Q: What does r2SCAN+U give for the thallium silver vanadium oxide Tl₂AgVO₄ (space group C2/c, monoclinic)?
A: The G is 6 GPa and the Young's modulus (Y) is 15 GPa.